formula; space group; theory; calculated energy gap [eV]
monoclinic Bi₃SbSe₄Cl₄; Cm; DD-r²SCANH; 1.8